First-principles data

## VMoNbS6, neutral S vacancy (next to 1 Mo and 2 Nb) in a sheet, 27-atom cell, from the pure elements
LDA results
remark: doubtful: it includes the strain energy of another functional's geometry
defect formation enthalpy ΔH_f: 3.36 eV

## Lu₄Sr₃O₉ (#146), point defect Zr_Lu (site 3 of 4), 1 in 8
r2SCAN+rVV10 results
net spin magnetisation per cell: 1 Bohr magnetons
maximum local spin moment: 0.062 Bohr magnetons

## ordered Mg₀.₅Cd₀.₅I₂ (#166), point defect Al_Cd, 1 in 4
DSH results
remark: doubtful: the k-mesh, or the interpolation on it, may be too coarse
calculated highest occupied to lowest unoccupied eigenvalue gap: 0.000 eV
net spin magnetisation per cell: 0.500 Bohr magnetons
maximum local spin moment: 0.164 Bohr magnetons

## CuAu₂Ca₂ (#71)
MACE-MPA-0 (machine-learned potential) results
ΔH_f: -0.59 eV atom⁻¹

## ordered AgGe₀.₅Si₀.₅Te₂ (#42), point defect Ga_Ge, 1 in 4
PBEsol results
DOS near E_F (about ±0.4 eV): 0.228 states/eV per atom

## Ag₂BaGeSSe₃ (#1), point defect V_Se⁰ (site 1 of 3), 32-atom cell
r²SCAN results
average outward breathing displacement of the defect's nearest neighbours: -0.250 angstrom
largest host-atom relaxation distance: 0.543 angstrom

## LaKGeSe₄ (#4), point defect Kᵢ⁰, 28-atom cell, from the pure elements
r²SCAN results
defect formation enthalpy ΔH_f: -0.25 eV

## Sn₂ZnNi₄Y(11-20) (#166), 4.2 Å film
r2SCAN+rVV10 results
DOS near E_F (about ±0.2 eV): 0.866 states/eV per atom

## YbCeSe3 (Cmcm), (110) surface, 3.8 Å film
PET-OMat-S (machine-learned potential) results
surface energy per unit area: 0.65 J m-2

## AlZn₂Y₃Mg₃(10-10) (#189), 6.6 Å film
PBEsol results
WF: 3.24 eV

## Ni₇Co₂ (#162)
EAM (force field) results
C44: 69.60 GPa
Poisson's ratio (Hill): 0.305
polycrystalline longitudinal elastic wave velocity v_l: 5.668 km/s
transverse elastic wave velocity in the polycrystal: 3.000 km/s
θ_D from the mean sound velocity: 449.5 K

## ordered InP₀.₂₅As₀.₂₅Sb₀.₅ (#115), point defect V_P⁰, 32-atom cell, from the pure elements
PBEsol+D3 results
remark: doubtful: it includes the strain energy of another functional's geometry
defect formation enthalpy ΔH_f: 2.25 eV

## Ga₂PdPtZr₂ (#187)
r²SCAN results
a-axis length: 4.465 angstrom
lattice constant c: 5.961 angstrom

## Y6SbP2Se3 (P-1), Cl substituting for P, 1 in 6
r²SCAN results
a-axis length: 4.102 angstrom
lattice constant b: 8.257 angstrom
lattice constant c: 9.223 angstrom
mean distance between the dopant and its 6 nearest neighbours: 3.031 angstrom
per-atom volume change ΔV/V_0: 0.154 %

## Sc₅Ge₃ (#193)
HSE06 results
DOS near E_F (about ±0.4 eV): 0.419 states/eV per atom

## BiCa(10-10) (#194), 16.8 Å film
LDA results
remark: doubtful
WF: 3.13 eV

## MgFe2O4 (P2/m), Cd substituting for Fe, 1 in 8
revPBE0 results
calculated largest energy gap near the Fermi level: 2.105 eV
calculated highest occupied to lowest unoccupied eigenvalue gap: 2.105 eV
net spin magnetisation per cell: 4 Bohr magnetons
maximum local spin moment: 4.034 Bohr magnetons

## Hf₂CN (#25), point defect O_N (site 3 of 4), 1 in 8
r²SCAN results
DOS near E_F (about ±0.4 eV): 0.194 states/eV per atom

## Nb₃N (#62)
r²SCAN results
DOS near E_F (about ±0.4 eV): 0.473 states/eV per atom

## In₃Au₂, film, in (0001) orientation,, about 13 Å thick, with Sn for the outermost In
HSE06 results
WF: 3.96 eV

## CdPb₃SeTe₃(010) (#38), 17.6 Å film
HSE06 results
avg. NN distance r_NN: 2.923 angstrom
distance between the top and bottom atomic planes of the slab: 17.94 angstrom
shortest interatomic distance d_min: 2.660 angstrom

## Ta₂FeS₆ (#12), point defect V_Ta⁰, 27-atom cell
r²SCAN results
DOS near E_F (about ±0.4 eV): 0.192 states/eV per atom
DOS spin polarization near E_F: -25.43 %
net spin magnetisation per cell: 7.003 Bohr magnetons
maximum local spin moment: 2.453 Bohr magnetons

## Sc₂SbBi (#194)
WC+SOC results
DOS near E_F (about ±0.4 eV): 0.328 states/eV per atom

## Ba2SrTi2O7 (Cmmm)
SevenNet-0 (machine-learned potential) results
ΔH_f: -3.08 eV atom⁻¹

## MoTa (#99), point defect V_Ta⁰ (next to 8 Mo), 24-atom cell
PBEsol+DMFT results
largest paramagnetic-state d-shell local moment at long times: 0.126 Bohr magnetons
maximum equal-time d-shell moment: 1.768 Bohr magnetons

## Al₃CuRu(110) (#107), 8.8 Å film
LDA results
WF: 4.67 eV

## Co₆Ir₆MoNb₃ (#44)
PET-OMat-S (machine-learned potential) results
G_H: 132.6 GPa
Young's modulus (Voigt–Reuss–Hill average): 339.1 GPa
max. Γ phonon freq. (computed cell): 270.0 1/cm
ΔE_mix vs. P-6m2 Mo₂Ir₃Co₃ and P-6m2 Nb₂Ir₃Co₃: -0.124 meV per atom
Poisson's ratio (Hill): 0.278
polycrystalline longitudinal elastic wave velocity v_l: 5.510 km/s

## GaAlBaSe₄ (#40)
r2SCAN+D3(BJ) results
mean atomic volume: 28.7 Å^3/atom

## InCuSc (#157), point defect V_Cu⁰ (next to 6 In and 3 Sc), 27-atom cell
r²SCAN results
DOS near E_F (about ±0.4 eV): 0.488 states/eV per atom

## columbium (Nb) (#194), (10-10) surface, 14.1 Å film
vdW-DF3-opt1 results
remark: doubtful: it includes the strain energy of another functional's geometry
surface energy per unit area: 2.35 J m-2
observed: Nb (Im-3m): mean surface energy = 2.1 J/m² (high temperature, printed temperature unit doubtful)

## Sn₅Cu₄Au₂Pd (#156), point defect Mn_Cu (site 1 of 4), 1 in 12
HSE12s results
remark: doubtful
net spin magnetisation per cell: 3.889 Bohr magnetons

## WTa₆C₇ (#12)
PBEsol results
lowest zone-center optical phonon frequency (negative if imaginary): 104.3 1/cm